Computed values

r²SCAN predicts that the (2-10) facet of triclinic Na23AuSi12O36 in P1, #1 (remark: may be polar) has an E_surf of 0.58 J/m².

r²SCAN gives the (102) surface of Ba3Cu2Se2F4 in I4/mmm an E_surf of 0.47 J/m².